* In3Pt2La3(10-10) slab (space group No. 189), 20.2 Å slab: DFT (r2SCAN) (remark: doubtful) density of states within about 0.2 eV of the Fermi level 0.649 states/eV per atom
* Cs3Te2Se2 (space group P-1), (110) surface, 13.1 Å film: OFR2 work function 3.48 eV
* Fe5Co3NiPd (space group Cm): DFT (PBEsol) volume 11.5 Å³/atom
* Mg2SeTe (space group No. 123): hybrid DFT (HSE06) calculated widest gap near the Fermi level 1.417 eV, calculated gap between filled and empty levels 1.417 eV